Calculated properties

According to BEEF-vdW, the (100) surface of FrLiMgTe2 [I-4m2] (11.5 Å film) (remark: doubtful: it includes the strain energy of another functional's geometry) has an E_surf of 0.4 J m-2.